First-principles data

Crystal & Symmetry & Case & Method & net atomic charge of W from Bader analysis, defect charge state +2 [e] & net atomic charge of W from Bader analysis, defect charge state +1 [e] & net atomic charge of W from Bader analysis, defect charge state -1 [e] \\
\hline
ordered Ga$_{0.25}$Al$_{0.75}$P & P-43m, cubic & tungsten incorporated on the gallium sublattice, atomically ordered alloy & r2SCAN & 1.26 & 1.17 & 0.86 \\